Simulation summary

clean (111) facet of Cu, hydridodimethylaluminium adsorbed on a full inhibitor layer of butanethiol (bound by BuSH → C4H9S* + ½ H2; 6.1 per nm²), 1.48 nm² cell by r2SCAN+rVV10 -> nearest-neighbour distance from the molecule's Al to inhibitor C 2.91 Å, vertical distance of the precursor's Al above the undisturbed layer's highest heavy atom 2.7 Å, net Bader charge of the adsorbed molecule 0.01 e